DFT results

Task: estimate the r2SCAN+rVV10 result for (0001)-oriented wurtzite Al₀.₆₇Sc₀.₃₃N between shorted (111)-oriented tantalum electrodes (8 cation planes thick, ordered alloy with zigzag chains of the rarer cation, bcc Ta strained to fit the film, single domain) (remark: the same calculation in HSE06 missed its lab check; the electrode is strained by up to 5.3%; an electrode reconstructed; an interface reacted).
Answer: electron barrier (interface that the polarization points away from) 1.06 eV, electron barrier (interface that the polarization points toward) 0.60 eV, hole barrier (interface that the polarization points away from) 2.07 eV and hole barrier (interface that the polarization points toward) 2.54 eV

Q: What does transition-state theory on optB88-vdW//r2SCAN+rVV10 give for MoF6 adsorbed on a full inhibitor layer of acetylacetone (enol) (bound by Hacac → C5H7O2* + H*; 0.7 per nm²) on amorphous SiO2 with 4.1 OH per nm² (1.45 nm² cell) (remark: not checked against measurements; one patch of a glass that a learned potential made; the slab has a lower form; with estimated vibrations)?
A: The Arrhenius activation energy of molecular desorption (400 °C) is 0.70 eV, the log10 of the rate constant of molecular desorption in s⁻¹ (250 °C) is 8.5, the log10 of the rate constant of molecular desorption in s⁻¹ (400 °C) is 10.1 and the log10 of the rate constant of molecular desorption in s⁻¹ (550 °C) is 11.0.

Task: estimate the r2SCAN with semicore states result for a Zn atom (bonded to 5 O at 2.01 to 2.25 Å) in amorphous phase of In-Ga-Zn-O with 1:3:2 cation stoichiometry (defect-free, quenched sample 4) (remark: such values missed their lab check; a learned potential made the glass; the sign means little, as η is near 1).
Answer: quadrupole coupling C_Q of ⁶⁷Zn 20.7 MHz

Q: What does r²SCAN give for a Zn atom (bonded to 5 O; 2.84 Å from the defect) at interstitial H (charge -1; as H on metal; nearest metals Ga at 1.6 Å, Zn at 2.5 Å, Zn at 2.8 Å, Ga at 3.1 Å and Ga at 3.2 Å) in melt-quenched amorphous InGaZnO₄ (quench rate 270 K/ps) (remark: such values missed their lab check; a learned potential made the glass; usually not the lowest form at this charge)?
A: The quadrupole coupling C_Q of ⁶⁷Zn is -24.1 MHz and the field-gradient asymmetry η is 0.82.

Task: estimate the r2SCAN-D4//ωB97X-D3(BJ) result for dissociative electron capture by W(CO)₄(PF₃) in the gas phase giving W(CO)₄ + PF₃⁻ (remark: not checked against measurements).
Answer: thermochemical threshold energy at 0 K 2.00 eV

Q: What does RPBE//rev-vdW-DF2 give for the reaction CHCHN* → C2H2* + N* on Si-terminated NiSi2(111) (remark: not checked against measurements)?
A: The reaction energy (each species adsorbed separately) is 1.16 eV.

Task: estimate the rev-vdW-DF2 result for a single Ge_Al defect in the first atomic layer of IrAl(110) (Al/Ir termination).
Answer: height of Ge above the clean surface's top atoms 0.26 Å, displacement of Ge from the lattice site 0.26 Å, distance from Ge to the nearest Ir 2.60 Å, distance from Ge to the nearest Al 3.08 Å, Bader charge of Ge 0.38 e and largest displacement of a host atom 0.07 Å

Task: estimate the HSE result for an O interstitial defect (Oᵢ) in aluminum antimonide (charge -2).
Answer: on-site force constant of O (softest direction) 4.7 eV/Å², on-site force constant of O (intermediate direction) 17.2 eV/Å² and on-site force constant of O (stiffest direction) 17.2 eV/Å²

Q: What does rev-vdW-DF2 give for the cyclo-CCHCHCHCH adsorption structure on Cu(111) (remark: this method missed its lab check)?
A: The formation energy (against CH4(g) and H2(g)) is 6.57 eV.

Task: estimate the r2SCAN+rVV10 result for monoclinic (P21/c) HfO₂ with Gd on 3.12% and Sc on 3.12% of cation sites and compensating vacancies on 1.56% of O sites (stress-free, one quasi-random Hf30GdScO63 cell).
Answer: effective coordination number of O 3.4 and mean bond length of O 2.128 Å

Q: What does PBE0-D3(BJ)//ωB97X-D3(BJ) give for the gas-phase dissociative electron attachment e⁻ + MoCpH(CO)2 → MoCpH(CO)⁻ + CO (remark: not checked against measurements; a ground state's spin is unsure)?
A: The thermochemical threshold energy at 0 K is 0.89 eV.

Q: What does LDA give for La-doped monoclinic ZrO₂ (P21/c) with 6.25% of cation sites doped, charge-compensating O vacancies on 1.56% of O sites and uncompensated O vacancies on a further 1.56% (stress-free, one quasi-random Zr30La2O62 cell) (remark: not checked against measurements)?
A: The energy relative to the polar Pca21 phase is -11.5 meV per formula unit.

Q: What does r2SCAN+rVV10 give for a Sn atom (in C4H12N2Sn; bonded to 2 N, and to 2 Cl of the surface) of reacted Sn(NMe2)4 (split into C4H12Cl2N2Sn (with Cl2 from the slab, with no bond to the surface) and 2 × C2H6N (on Si)) on Cl-terminated Si(100)-(2×1) (one Cl per dimer atom) (coverage 0.85 per nm²) (remark: other products may be lower)?
A: The bond length Sn-N is 2.02 Å, the shortest bond length Sn-Cl (to the surface) is 2.38 Å, the longest bond length Sn-Cl (to the surface) is 2.42 Å and the height above the adsorbate-free surface's top heavy atom is 1.7 Å.

Q: What does DD-RSH-CAM give for a substitutional Rh impurity at the B site (Rh_{B}) in h-boron nitride (space group P6₃/mmc) (remark: a charge may not be stable)?
A: The highest stable charge is 2 e.

Q: What does harmonic transition-state theory on optB88-vdW//rev-vdW-DF2 give for the loss of one H atom from adsorbed CH₂OH to the Al/Sc-terminated Al₃Sc(111) surface, leaving HCHO* and H* (remark: the same calculation in rev-vdW-DF2 missed its lab check on barriers)?
A: The log10 of the forward rate constant in s⁻¹ (200 °C) is 8.0, the log10 of the forward rate constant in s⁻¹ (300 °C) is 8.8, the log10 of the forward rate constant in s⁻¹ (400 °C) is 9.4 and the log10 of the backward rate constant in s⁻¹ (300 °C, per site at unit coverages) is -2.3.

Q: What does HSE give for V_O + 2 F near the a-SiO₂/a-InGaZnO₄ interface (1.6 Å into the amorphous SiO2 from interface 1) (remark: one site in one model; not checked against measurements)?
A: The passivation reaction energy (negative if exothermic) exchanging atoms with F2 molecules (Fermi level at mid-gap of amorphous InGaZnO4) is -4.72 eV and the passivation reaction energy (negative if exothermic) from 2 HF, releasing H2 (Fermi level at mid-gap of amorphous InGaZnO4) is 1.09 eV.

Q: What does r2SCAN+rVV10 give for polar orthorhombic HfO₂ containing Zr on 25% of the cation sites in a planar arrangement, adjacent cation planes normal to the a axis being filled in turn (stress-free, Hf24Zr8O64 cell, uniform polarization reversal with the polar and spacer layers swapping roles) (remark: not checked against measurements)?
A: The energy of the reversed state relative to the start, with the dopants left in place is 0.0 meV per formula unit and the spontaneous polarization (half the charge switched along c) is 53.9 μC/cm².

Q: What does LAK ΔSCF on r2SCAN geometries give for an In atom (with a share of the trapped electrons; neighbours O at 2.20, 2.22, 2.23 and 2.25 Å; nearest metal In at 2.91 Å; 1.82 Å from the defect) at an O vacancy holding one H (charge -1; as H on metal; the missing O was bonded to 2 In, 1 Ga and 1 Zn; nearest metals In at 1.8 Å, In at 1.9 Å, In at 2.7 Å, In at 3.3 Å and Ga at 3.6 Å) in amorphous In-Ga-Zn oxide (In:Ga:Zn = 5:1:3) (remark: not checked against measurements; a learned potential made the glass; it may ionize in a larger cell; metals trap two of the electrons, and in HSE06 such forms are almost never as stable as charge +1; without the cell's charged background, about 0.2 eV higher per unit of positive charge)?
A: The core-level In 3d binding-energy shift (relative to its element's mean in the defect-free film) is -0.30 eV.

Q: What does r2SCAN-D4//ωB97X-D3(BJ) give for dissociative ionization of gaseous WHCl₂ into WHCl + Cl⁺ + 2 e⁻ by electron impact (remark: not checked against measurements)?
A: The thermochemical threshold energy at 0 K is 17.57 eV.

Q: What does harmonic transition-state theory on rev-vdW-DF2 give for TiF₄(ads) + AlH₃(ads) → AlH₃F(ads) + TiF₃(ads) on Al-terminated γ-TiAl(110) (remark: this method missed its lab check on barriers)?
A: The log10 of the forward rate constant in s⁻¹ (200 °C, per site at unit coverages) is 7.3, the log10 of the forward rate constant in s⁻¹ (300 °C, per site at unit coverages) is 8.3 and the log10 of the forward rate constant in s⁻¹ (400 °C, per site at unit coverages) is 9.0.

Q: What does ωB97M-V//ωB97X-D3(BJ) give for the gas-phase reaction Ge(GeH₃)Cl₃⁻ → GeCl₃⁻ + GeH₃ (remark: not checked against measurements)?
A: The dissociation energy at 0 K is 0.42 eV.

Task: estimate the a mean-field microkinetic model on RPBE//rev-vdW-DF2 (worse than guessing on published processes) result for thermal ALD of RuAl on Al-terminated RuAl(100) from [RuCl2(CO)3]2, then AlH(CH3)2 (doses: 10 Pa for 2 s then 100 Pa for 10 s, with 5 s purges) (remark: this model missed its lab check; growth from the precursor alone may be false; the model has no sink for the precursor's carbon, so any that stays limits growth; some by-products' volatility is assumed; no growth of RuAl, with solid C favoured; that may be false, as this functional puts deposition too far uphill).
Answer: net Al growth per cycle (100 °C) 0.00 atoms/nm², net Ru growth per cycle (100 °C) 0.00 atoms/nm², net Al growth per cycle (200 °C) 0.00 atoms/nm² and net Ru growth per cycle (200 °C) 0.00 atoms/nm²

Task: estimate the LAK on r2SCAN geometries result for an O atom (bonded to 1 In, 2 Ga and 1 Zn at 1.86 to 2.19 Å) in amorphous In-Ga-Zn oxide (In:Ga:Zn = 3:1:2) (defect-free, quenched sample 1) (remark: such values missed their lab check; a learned potential made the glass; the sign means little, as η is near 1).
Answer: quadrupole coupling C_Q of ¹⁷O 3.04 MHz

Q: What does scalar-relativistic PBE0 give for a neutral Ru atom interacting with a neutral Hg atom in vacuum (lowest electronic state found, relative to the separate atoms) (remark: not checked against measurements)?
A: The interaction energy (0.9 Å apart) is 445.6 eV, the interaction energy (1 Å apart) is 276.9 eV, the interaction energy (1.1 Å apart) is 177.1 eV, the interaction energy (1.2 Å apart) is 115.8 eV, the interaction energy (1.3 Å apart) is 76.45 eV and the interaction energy (1.4 Å apart) is 50.81 eV.